First-principles data

compound	case	theory	remark	result
amorphous InGaZnO4 of low density (4.75 g/cm³)	In atom (neighbours O at 2.09, 2.16, 2.19 and 2.27 Å; H at 1.79 Å; nearest metal Ga at 2.99 Å; 1.79 Å from the defect) at an O vacancy holding two H (charge 0; as two H on metals; the missing O was bonded to 2 In, 1 Ga and 1 Zn; nearest metals In at 2.0 Å, Ga at 2.3 Å, In at 2.5 Å, Zn at 2.5 Å and Zn at 3.4 Å)	LAK on r2SCAN geometries	such values missed their lab check, which had only other elements; a learned potential made the glass	C_Q(¹¹⁵In) 189 MHz; EFG asymmetry parameter η 0.74
amorphous In-Ga-Zn-O (In:Ga:Zn = 2:1:1)	In atom (bonded to 6 O; 3.91 Å from the defect) at an O vacancy (charge 0; the missing O was bonded to 1 In, 1 Ga and 1 Zn; nearest metals Zn at 1.5 Å, Ga at 1.7 Å, In at 2.1 Å, Ga at 2.9 Å and Zn at 3.5 Å)	HSE06 on r2SCAN geometries	such values missed their lab check, which had only other elements; a learned potential made the glass	C_Q(¹¹⁵In) 103 MHz
amorphous In-Ga-Zn-O (In:Ga:Zn = 5:1:6)	In atom (with a share of the trapped electrons; neighbours O at 2.20, 2.21, 2.22, 2.30 and 2.45 Å; nearest metal Ga at 2.71 Å; 1.98 Å from the defect) at an O vacancy (charge 0; the missing O was bonded to 1 In, 1 Ga and 2 Zn; nearest metals Ga at 1.5 Å, In at 2.0 Å, Zn at 2.1 Å, Zn at 2.8 Å and Zn at 2.9 Å)	HSE06 on r2SCAN geometries	such values missed their lab check, which had only other elements; a learned potential made the glass	C_Q(¹¹⁵In) -279 MHz; EFG asymmetry parameter η 0.41
amorphous InZnO_x (In/Zn = 2/1)	In atom (bonded to 6 O at 2.09 to 2.50 Å), pristine structure from quench run 1	LAK on r2SCAN geometries	such values missed their lab check, which had only other elements; a learned potential made the glass	C_Q(¹¹⁵In) -256 MHz
amorphous In-Ga-Zn-O (In:Ga:Zn = 3:1:2)	In atom (bonded to 6 O; 3.51 Å from the defect) at an O vacancy holding two H (charge 0; as two H on metals; the missing O was bonded to 4 In; nearest metals In at 1.9 Å, In at 2.2 Å, In at 2.4 Å, In at 2.4 Å and Ga at 3.4 Å)	LAK on r2SCAN geometries	such values missed their lab check, which had only other elements; a learned potential made the glass	C_Q(¹¹⁵In) -247 MHz
amorphous InZnO_x (In/Zn = 5/1)	In atom (bonded to 5 O; 3.30 Å from the defect) at an O vacancy holding two H (charge +2; as one H on metal and a hydroxyl; the missing O was bonded to 3 In; nearest metals In at 2.1 Å, In at 2.1 Å, In at 2.3 Å, In at 3.4 Å and In at 3.6 Å)	DFT (r2SCAN)	such values missed their lab check, which had only other elements; a learned potential made the glass; includes a lasting rearrangement of the glass	C_Q(¹¹⁵In) 358 MHz; EFG asymmetry parameter η 0.23
amorphous In-Ga-Zn-O (In:Ga:Zn = 4:2:3)	In atom (neighbours O at 2.07, 2.17, 2.18, 2.23, 2.26 and 2.35 Å; nearest metal Zn at 3.17 Å; 2.71 Å from the defect) at interstitial H (charge +1; as a hydroxyl; nearest metals In at 2.6 Å, In at 2.6 Å, In at 2.7 Å, Ga at 2.8 Å and In at 3.0 Å)	LAK on r2SCAN geometries	such values missed their lab check, which had only other elements; a learned potential made the glass; the sign means little, as η is near 1	C_Q(¹¹⁵In) 192 MHz; EFG asymmetry parameter η 0.92
amorphous InGaO_x (In/Ga = 1/1)	In atom (bonded to 4 O; to 6 O without the defect; 2.63 Å from the defect) at an O vacancy (charge 0; the missing O was bonded to 1 In and 2 Ga; nearest metals Ga at 1.4 Å, Ga at 1.6 Å, In at 2.6 Å, In at 3.8 Å and In at 3.9 Å)	HSE06 on r2SCAN geometries	such values missed their lab check, which had only other elements; a learned potential made the glass	C_Q(¹¹⁵In) -456 MHz